We ran HSE06 hybrid DFT on TlZn4Cu5 in P4/mmm and found that its DOS near EF (about ±0.2 eV) is 0.208 states/eV per atom.
We ran SOGGA11 on Sn2AgNiU2 in P-6m2 (remark: doubtful) and found that its ΔEf is 0.2 eV atom⁻¹.